Al2InGaO6 [R3], under biaxial strain of +2% in the (0001) plane by DFT-PBE => conduction-band effective mass 0.28 mₑ
NiCl2, atomically thin sheet, -1.2% in-plane biaxial strain by DFT-r2SCAN => CBM depth below vacuum 4.89 eV